HSE gives Co_i in alpha-aluminium oxide (charge +2, spin 3/2, about Ci symmetry, nucleus: O with 4 Al at 1.90 to 2.08 Å and 1 Co at 1.99 Å, 1.99 Å from the atom with the most spin, mean of 4 alike) a principal ¹⁷O hyperfine value (smallest in size) of -9.69 MHz, a principal ¹⁷O hyperfine value (middle in size) of -11.6 MHz, a principal ¹⁷O hyperfine value (largest in size) of -22.5 MHz and a core-polarization part of the isotropic ¹⁷O hyperfine coupling of 2.90 MHz.
LAK on r2SCAN geometries predicts that Zn2SnO4 (P4122) with Zr on 3.12% of the Zn sites (7.7×10²⁰ cm⁻³) (periodic array of neutral dopants, site beside 6 O, at the undoped r2SCAN lattice, site symmetry 2, no spin-orbit coupling) (remark: not checked against measurements; another form is close in energy, and other methods may prefer it) has a Fermi level above the conduction band edge (undoped host with as many electrons in rigid bands) of 1.361 eV and a density of states at the Fermi level (undoped host with as many electrons in rigid bands) of 2.2e+21 per eV per cm³.
r2SCAN with HSE06 band edges gives Mo_Zr in ZrSiO4 (zirconium(IV) silicate) (I41/amd) (remark: such peaks were too low in GaN) an emission peak if radiative (electron capture at charge +1) of 1.86 eV.
HISS + transition-state theory with r2SCAN prefactors predicts that interstitial H in amorphous In-Zn oxide (In:Zn = 1:3) (153-atom sample no. 2) (remark: a learned potential made the glass; the activation energy is too high, to judge by measurements) has a log10 of the diffusivity's Arrhenius prefactor in cm²/s (charge +1, 100 to 400 °C) of -0.6.
transition-state theory with Eckart tunneling on r2SCAN-D4//ωB97X-D3(BJ) gives the gas-phase ligand exchange TaH3Cp2 + Al(CH3)3 → TaH2(CH3)Cp2 + AlH(CH3)2 (remark: not checked against measurements) a log10 of the rate constant in cm³ molecule⁻¹ s⁻¹ (100 °C, high-pressure limit) of -31.3, a log10 of the rate constant in cm³ molecule⁻¹ s⁻¹ (200 °C, high-pressure limit) of -28.0, a log10 of the rate constant in cm³ molecule⁻¹ s⁻¹ (300 °C, high-pressure limit) of -25.9 and a log10 of the rate constant in cm³ molecule⁻¹ s⁻¹ (400 °C, high-pressure limit) of -24.3.
binary-encounter-Bethe (BEB) theory on G0W0 levels//ωB97X-D3(BJ) predicts that gaseous InMeF(dmp) (name: (3-dimethylaminopropyl)fluoro(methyl)indium) (remark: not checked against measurements) has an electron energy at the peak of the ionization cross section of 79 eV.
HSE06 ΔSCF predicts that an added P atom (bonded to 1 O at 1.64 Å and 2 Si at 2.29 Å; 1.1 Å into the Si from the interface) at a Si dangling bond (backed by two Si and one O) with P in place of the Si (charge 0; 1.1 Å into the Si from the interface) in a stack of SiO2-on-silicon system with (001) substrate orientation (remark: atoms' shifts narrowly missed their lab check; one small model of the interface) has a core-level P 2p3/2 binding energy (from the valence band maximum of Si, calibrated to one measured line) of 129.58 eV.
r²SCAN gives As on Ga's site next to B on Ga's site in zinc-blende GaAs (F-43m) (in its lowest form at each charge) a relaxation volume (charge +2, Fermi level at the valence band top) of -13.5 Å³, a relaxation volume (charge +2, Fermi level at the conduction band bottom) of 22.0 Å³, a slope of the formation energy with tensile biaxial strain in the (001) plane (charge +2, Fermi level at the valence band top, minimum over orientations) of 68 meV/%, a slope of the formation energy with tensile biaxial strain in the (001) plane (charge +2, Fermi level at the valence band top, maximum over orientations) of 74 meV/%, a slope of the formation energy with tensile strain under uniaxial stress along [110] (charge +2, Fermi level at the valence band top, minimum over orientations) of 32 meV/% and a slope of the formation energy with tensile strain under uniaxial stress along [110] (charge +2, Fermi level at the valence band top, maximum over orientations) of 38 meV/%.
HSE06-D3//r2SCAN+rVV10 predicts that O3 on α-cristobalite SiO2(101) with 4.9 Si-H/nm² (coverage 0.61 per nm², reacted: split into OH (with H from the surface, on Si) and O2H (with H from the surface, on Si), 1 O-O bond opened) (remark: not checked against measurements; other products may be lower) has a reactive adsorption energy from the gas (negative if exothermic) of -7.97 eV.
r²SCAN predicts that a Ga atom (neighbours O at 1.87, 1.89 and 1.92 Å; H at 1.68 and 1.79 Å; nearest metal Ga at 3.15 Å; 1.59 Å from the defect) at an O vacancy holding two H (charge 0; as two H on metals; the missing O was bonded to 2 In and 2 Ga; nearest metals Ga at 1.6 Å, Ga at 1.9 Å, In at 2.9 Å, In at 3.4 Å and In at 3.5 Å) in amorphous multicomponent oxide with In, Ga and Zn cations in a mole ratio of 3:2:1 (remark: such values missed their lab check; a learned potential made the glass; includes a lasting rearrangement of the glass) has a quadrupole coupling C_Q of ⁷¹Ga of -9.1 MHz and a field-gradient asymmetry η of 0.63.
HSE06 on r2SCAN+rVV10 geometries predicts that monolayer boron phosphide on a polar monolayer of α-In2Se3-type Ga2S3 (2×2 on √3×√3 cells, rotated by 30°, the polar layer strained to fit, the polar layer's dipole away from boron phosphide, which lies on its sixfold side) (remark: not checked against measurements) has a valence band offset (boron phosphide's edge minus the polar layer's) of 2.047 eV and a valence band edge of boron phosphide relative to the vacuum below the polar layer of -4.051 eV.
ωB97M-V//ωB97X-D3(BJ) predicts that gaseous Fe(CO)4(PMe3) (name: tetracarbonyl(trimethylphosphine)iron) (remark: not checked against measurements; the double hybrid and the other functionals disagree) has a vertical ionization energy of 7.34 eV, an adiabatic ionization energy of 6.49 eV and an adiabatic electron affinity (the anion is in loosely held pieces) of 0.36 eV.
r2SCAN+rVV10 predicts that a single W adatom on hydroxylated monoclinic HfO2(-111), with 2.3 terminal OH and 2.3 bridging OH per nm² (unreacted with the surface) (remark: this method missed its lab check; rests on an intact structure that is metastable against reacting with the surface) has a binding energy against the free atom (positive if bound) of 2.37 eV.
ωB97M-V/SMD//B3LYP-D4 gives the aqueous oxidation of the Si-Si bond of SiHF-Si on an edge of a ten-atom cage cut from silicon and capped with H, as on a (100) face (a cluster model of silicon) by H2O2 with F⁻ (3 further explicit waters, etchant at 1 mol/L, its parts already together, multistep oxidation) (remark: this method missed its lab check; no saddle was found, so a constrained structure stands in for it) an electronic energy of the first transition state relative to the separated reactants (Si-O forms) of -14.6 kJ/mol.
rev-vdW-DF2 predicts that the reaction Sc(N(CH3)2)3* → Sc(CH3NCH2)(N(CH3)2)2* + H* on Al/Sc-terminated Al3Sc(111) precovered with 10.3 H per nm² (supercell area of 2.03 nm²) (remark: this method missed its lab check on clean surfaces' barriers; the surface itself rearranges) has an activation barrier from the adsorbed reactant of 1.09 eV.
r2SCAN+rVV10//rev-vdW-DF2 predicts that CH3CH2I adsorbed on Rh(111) precovered with 1.9 (Cp) per nm² (1.57 nm² cell) (remark: the same calculation in rev-vdW-DF2 missed its lab check on clean surfaces; the slab's lower magnetic state isn't used; the clean surface's cell may differ in width) has a change in adsorption energy from the clean surface (positive if weaker) of 0.22 eV.
transition-state theory with Eckart tunneling on PBE0-D3(BJ)//ωB97X-D3(BJ) gives the gas-phase reaction of ReF6 with (CH3)3CNH2 to form Re((CH3)3CNH)F5 by proton transfer and HF elimination (remark: the same calculation in ωB97M-V missed its lab check on rates; strong spin-orbit coupling is left out) a log10 of the rate constant in cm³ molecule⁻¹ s⁻¹ (100 °C, high-pressure limit) of -21.8, a log10 of the rate constant in cm³ molecule⁻¹ s⁻¹ (200 °C, high-pressure limit) of -20.5, a log10 of the rate constant in cm³ molecule⁻¹ s⁻¹ (300 °C, high-pressure limit) of -19.7 and a log10 of the rate constant in cm³ molecule⁻¹ s⁻¹ (400 °C, high-pressure limit) of -19.0.
r2SCAN on r2SCAN+rVV10 geometries gives one N2 molecule in amorphous LaAlO3 (remark: not checked against measurements; a learned potential made the glass; in some cells counted from a lower form of the glass) a solution energy at the lowest site (from the free gas, negative if bound, median over 5 cells) of 0.93 eV.
GGA-PBEsol gives the band of the rock of CH3 bonded to N (mixed with the antisymmetric N-C stretch of CH3 bonded to N; the 4th highest in wavenumber of 4 such; one mode per cell) at the reacting site after the step N-H* + SiMe2(NMe2)2 → N-SiMe2(NMe2)* + HNMe2 on β-Si3N4(0001) with 6.0 NH2 and 6.0 NH per nm² (1.5 nm² cell) (remark: such values missed their lab check in r2SCAN+rVV10; the product may have lower forms) a harmonic wavenumber of 1038 cm-1.
ωB97M-V/SMD//B3LYP-D4 with no outer waters gives the [ReO3(C2HO4)(H2O)2] species in an aqueous medium (distorted octahedral, singlet, ligand bound by 1 carboxyl O, protonated at carboxyl O; ligand, in any protonation state: oxalate) an intrinsic atomic orbital charge on Re of 2.19 e, an intrinsic atomic orbital charge on the oxalate ligand of -0.62 e, a mean intrinsic atomic orbital charge per oxo ligand of -0.62 e, a mean intrinsic atomic orbital charge per water ligand of 0.15 e and an intrinsic atomic orbital charge on the most positive H of 0.447 e.
r2SCAN + transition-state theory predicts that interstitial hydrogen in amorphous gallium zinc oxide (Ga:Zn = 2:1) (S1 (168-atom structural model)) (remark: a learned potential made the glass; the activation energy is too high, to judge by measurements) has a log10 of the defect's diffusivity in cm²/s (at 100 °C, Fermi level at the conduction band minimum, with trapping at charge -1) of -15.7 and a log10 of the defect's diffusivity in cm²/s (at 200 °C, Fermi level at the conduction band minimum, with trapping at charge -1) of -12.7.
HSE gives Ga on Mg's site next to a vacancy of O in MgO (Fm-3m) (charge 0, spin 1/2, about C4v symmetry, nucleus: Mg with 5 O at 2.06 to 2.11 Å, 4.03 Å from the atom with the most spin) a quadrupole coupling eQVzz/h of ²⁵Mg of 0.12 MHz, a net spin on the atom (in its Voronoi cell) of 0.183 electrons, a net s spin on the atom (in its PAW sphere) of 0.018 electrons, a net p spin on the atom (in its PAW sphere) of 0.015 electrons and a net d spin on the atom (in its PAW sphere) of 0.004 electrons.
ωB97M-V/C-PCM//B3LYP-D4 predicts that aqueous-phase scission of the Si-N linkage of the cluster SiF3-NHSiH3 (model for Si3N4) by AcOH (3 additional explicit water molecules, 1 M etchant, associative mechanism) (remark: this method missed its lab check; another of the molecules may react from a side branch more easily; ωB97M-V's Si-N barriers are far below those from measured etch rates) has a log10 of the Eyring rate per bond in s⁻¹ (25 °C, 1 mol/L of etchant) of 4.1.
r²SCAN predicts that the Al-Cl pair (Al on Ru's site and Cl off-centre on a vacant Ru site) in Ru (P63/mmc) (96-site supercell, 2.88 Å apart, on lattice sites 2.71 Å apart, sharing 1 host neighbour, Cl beside 3 Ru) (remark: this method missed its lab check on indium's pairs in Cu and Ag; may include binding to the vacancy beside Cl; the interaction reaches far, so further shells and periodic images may matter) has a binding energy (positive if they attract) of 0.128 eV.
RPBE predicts that CuAl2 (copper dialuminide) (I4/mcm) (C16-type structure, fully relaxed shear deformation in the (110)[001] system) (remark: the same calculation in r2SCAN missed its lab check; in r2SCAN an instability sets in before the peak) has an ideal shear strength (first peak of the true stress) of 7.29 GPa.
harmonic transition-state theory on r2SCAN+rVV10//rev-vdW-DF2 predicts that the reaction SiHCl3* → SiCl3* + H* on Si-terminated Mo3Si(110) precovered with 14.8 F per nm² (1.35 nm² cell) (remark: the same calculation in rev-vdW-DF2 missed its lab check on clean surfaces' barriers; the surface itself rearranges; the layer rearranges into a lower form than its reference; the layer has a lower arrangement that the search missed; counts from the reactant's rearranged layer; the top may be too high, as its layer is in a higher form than the reactant's; may include a further rebuilding of the surface; the barrier may be too low, as DFT didn't follow the whole path) has a log10 of the forward rate constant in s⁻¹ (200 °C) of -0.6, a log10 of the forward rate constant in s⁻¹ (300 °C) of 1.5 and a log10 of the forward rate constant in s⁻¹ (400 °C) of 3.0.
HSE06-D3(BJ)//r2SCAN+rVV10 predicts that a neutral Mg atom on Ga's site in clean GaP(110) (1.25 nm² cell) (remark: r2SCAN+rVV10 missed its lab check; its electronic state is in doubt) has a segregation energy from the sixth atomic layer to the top atomic layer (negative if favourable) of -0.64 eV, a segregation energy from the sixth atomic layer to the second atomic layer (negative if favourable) of -0.21 eV, a segregation energy from the sixth atomic layer to the third atomic layer (negative if favourable) of -0.08 eV and a segregation energy from the sixth atomic layer to the fourth atomic layer (negative if favourable) of -0.03 eV.
PBEsol ΔSCF on r2SCAN+rVV10 geometries predicts that a C atom (in C5H7O2; bonded to 3 H and C; one of 2 alike) of reacted acetylacetone (enol) (split into C5H7O2 (on Zr) and H (on O)) on bare (001) surface of monoclinic ZrO2 (coverage 0.93 × 10¹⁴ cm⁻²) (remark: its lab check passed, but had no case like this; the surface is metastable, as it has a lower form; other products may be lower) has a core-level C 1s binding energy (from the vacuum level of the adsorbate-free surface, calibrated to one measured line) of 290.75 eV.
r2SCAN molecular dynamics predicts that the recoil ejection of Ti from the surface of TiN(100) after 2.8 per nm² N-to-3 Cl replacements on the bare surface (out-of-plane outward kick to Ti, recoil energy 9.7 eV, surface bonds 1 Ti-N and 4 Ti-Cl, 0.48 Å below the highest atom, 0.71 nm² cell, T 0 K, one MD run) has a magnetic moment within the Ti's atomic spheres (at 8.67 fs) of 1.21 μB, a magnetic moment within the Ti's atomic spheres (at 18.09 fs) of 1.49 μB, a magnetic moment within the Ti's atomic spheres (at 26.35 fs) of 1.69 μB, a magnetic moment within the Ti's atomic spheres (at 37.24 fs) of 1.85 μB, a magnetic moment within the Ti's atomic spheres (at 50.48 fs) of 2.02 μB and a magnetic moment within the Ti's atomic spheres (at 64.02 fs) of 2.19 μB.
r2SCAN on HSE06 geometries gives Cr_C in C (carbon) (Fd-3m) (charge 0, spin 1, about Td symmetry, nucleus: C with 3 C at 1.50 to 1.51 Å and 1 Cr at 1.78 Å, 1.78 Å from the atom with the most spin, mean of 4 alike) (remark: in a test radical the isotropic part was over 25% off the all-electron value) an isotropic ¹³C hyperfine coupling a of -17.1 MHz and an axial ¹³C hyperfine coupling b (A∥ = a + 2b) of -0.11 MHz.
GGA-PBEsol predicts that the Si vacancy on the Si-terminated (101) surface of ThSi2-type LaSi2 (surface reconstructed within the as-cleaved cell, lowest-energy structure found) (remark: the same calculation in r2SCAN missed its lab check on pure metals' adatoms; a lower path may exist; this form of the face wouldn't be stable in equilibrium) has a migration barrier (across [010]) of 1.64 eV and an activation energy of diffusion, formation plus migration (across [010], stoichiometric crystal at 300 °C) of 1.91 eV.
rev-vdW-DF2//r2SCAN+rVV10 gives the etch step (*Ge)2(*GeH)Ge(NH2) + HF(g) → (*Ge)2GeF(NH2) + *GeH2 (HF breaking the Ge-Ge dimer bond) on Ge(100)-(2×1):H with one H per dimer atom (cell area 1.28 nm²) (remark: r2SCAN+rVV10 missed its lab check on barriers; a higher saddle may lie on the way) an activation barrier (from the adsorbed state) of 1.41 eV, a transition-state energy (relative to the separated reactants) of 0.66 eV and a reverse barrier of 1.16 eV.